Relaxed structures from a DFT study of the gas-phase addition OsO4 + NH3 → OsO2(NH2O)(OH)

They can include metastable forms and fragments. Learned potentials proposed many of the starting structures.

A free molecule (3 H, 1 N, 4 O and 1 Os atoms, singlet), relaxed in ωB97X-D3(BJ):
9
pbc="F F F"
Os -1.122 -0.79 0.338
N 1.024 1.041 -0.28
H 0.961 1.668 -1.078
H 1.52 1.533 0.459
O -0.315 0.934 0.198
O 0.49 -1.493 -0.312
H 1.095 -0.728 -0.463
O -1.322 -1.206 1.954
O -2.331 -0.959 -0.815
